Cu2SrO2 [I4_1/amd, No. 141] by rigid-ion Morse (force field) (remark: doubtful: it relaxed to a cell whose proportions differ from the given one's by over 8%) → volume 14 Å3/atom